DFT results

With r²SCAN on r²SCAN+rVV10 geometries, we obtain for a surface Mo atom (bonded to O and 10 Mo, and to Cl of the adsorbate; 1.1 Å below the adsorbate-free surface's top heavy atom; one of 4 alike) beside reacted WCl5 (split into Cl4W (on Mo and O) and Cl (on Mo)) on Mo(110)-(2×1) with 0.5 ML of O in threefold hollow sites (adsorbate coverage of 0.89 per nm²) (remark: other products may be lower) a ground-state Bader charge of Mo of 0.51 e, a Mo Bader charge (core-hole state, incl. hole charge) of 0.07 e and a difference between the highest and lowest initial-state Mo 3d5/2 shifts of like atoms of 0.17 eV. With HSE06 + one-dimensional multiphonon theory, we obtain for an Al dopant on a Si site adjacent to H in an interstitial position (Al_Si–Hᵢ) in β-Si₃N₄ (total magnetic moment 1 μB for q = -1 and 0 μB for q = -2) (remark: one charge is never the lowest (negative U); it has rearranged away from the named sites; the pair isn't bound at some charges; one vibration describes it poorly; from an extrapolated curve; other routes probably dominate; depends on where the coupling is taken; such values missed their lab check badly, and real capture can be far faster) a direct multiphonon hole capture cross-section at room temperature, charge state -2 of 2e-15 cm², a direct multiphonon hole capture cross-section at 150 K, charge state -2 of 3.8e-15 cm², a direct multiphonon hole capture cross-section at 450 K, charge state -2 of 1.7e-15 cm², a hole trapping coefficient at room temperature via direct multiphonon emission, trap charge state -2 prior to capture of 2.4e-08 cm³/s and a thermal activation energy of σp near 300 K, hole capture by the defect in charge state -2 of -0.02 eV. With optB86b-vdW on r²SCAN geometries, we obtain for Si interstitial migration in C1 Mo2 (Pbcn, No. 60) (axes a < c < b) (remark: not checked against measurements) an activation energy for migration in the [001] direction of 1.47 eV, an activation energy for migration within the (010) plane of 2.41 eV, a barrier to long-range 3D migration of 2.53 eV and a highest saddle-point energy along the Si diffusion path relative to bulk Si of 4.98 eV. Calculations on a B atom (in B2H6; bonded to 4 H) of reacted B2H6 (rearranged) on bare GaN(10-10) (coverage 1.01 per nm²) with r²SCAN ΔSCF on r²SCAN+rVV10 geometries (remark: its lab check passed, but had no case like this; other products may be lower) yield a B 1s core-level binding energy (CLBE, from the surface's pre-adsorption vacuum level, aligned to one measured peak) of 193.99 eV. Calculations on the gas-phase ligand exchange Mo(CH3)2Cl2 + Al(CH3)3 → Mo(CH3)3Cl + Al(CH3)2Cl with ωB97M-V//ωB97X-D3(BJ) (remark: not checked against measurements) yield a ΔrH(298 K) of -27.4 kJ mol⁻¹, a molar Gibbs energy change on reaction at 100 °C and a pressure of 1 bar of -28.8 kJ mol⁻¹, a molar Gibbs energy change on reaction at 200 °C and a pressure of 1 bar of -29.6 kJ mol⁻¹, a molar Gibbs energy change on reaction at 300 °C and a pressure of 1 bar of -30.5 kJ mol⁻¹ and a molar Gibbs energy change on reaction at 400 °C and a pressure of 1 bar of -31.5 kJ mol⁻¹. Calculations on the reaction Al(OCH3)2* + CH3OH(g) → Al(OCH3)3* + H* (on O) at a top Al atom (originally bonded to 3 O) on adsorbate-free α-Al₂O₃(0001) (lateral cell area of 1.37 nm²) with HSE06-D3(BJ)//r²SCAN+rVV10 (remark: not checked against measurements) yield a ligand uptake energy (negative = exothermic) of -3.34 eV. Calculations on Zn₂SnO₄ (P₄₁₂₂) with 6.25% of the Zn sites occupied by Ta (1.5×10²¹ cm⁻³) (neutral dopant in a periodic supercell, site coordinated by 6 O, undoped r2SCAN lattice parameters, site symmetry 1, without SOC) with HSE06 on r²SCAN geometries (remark: not checked against measurements) yield a computed EC − EV of the undoped host of 3.226 eV and a computed energy gap between the highest occupied and lowest unoccupied bands of the doped cell on the k-point mesh of 0.234 eV. With PBEsol, we obtain for Ti_6 cluster adsorbed on bare tetragonal W₂N(001) adopting the β-Mo₂N structure (most favorable adsorption geometry found, cluster unreacted with the surface) (remark: the same calculation in r2SCAN+rVV10 missed its lab check; the intact adatom is only metastable; a larger cell may hold a lower, longer shape; rests on an intact structure that is metastable against reacting with the surface; the surface is metastable, as it has a lower form) a −E_form per atom of the adsorbed cluster, relative to isolated adatoms (positive = stable) of 0.52 eV and an E_(N−1) + E1 − EN (adsorbed clusters and isolated adatom) of 0.76 eV.